Calculated properties

| formula | system | method | remark | net Nb growth per cycle at 300 °C [atoms/nm²] | net Si growth per cycle at 300 °C [atoms/nm²] |
|---|---|---|---|---|---|
| thermal ALD of NbSi$_{2}$ on Si-terminated NbSi$_{2}$(10$\bar{1}$2) using Nb(CH$_{3}$O)$_{5}$, Si$_{2}$Cl$_{6}$ and H$_{2}$ in sequence | doses: 10 Pa for 2 s then 100 Pa for 10 s then 100 Pa for 10 s, with 5 s purges | a mean-field microkinetic model on r²SCAN+rVV10//rev-vdW-DF2 (worse than guessing on published processes) | this model missed its lab check; growth from the precursor alone may be false; the model has no sink for the precursor's carbon, so any that stays limits growth; saturation is unsure, as dense layers rebuild the surface; no growth of NbSi2, with solid SiO2 favoured; that may be false, as this functional puts deposition too far uphill; not yet steady | 0.00 | 0.036 |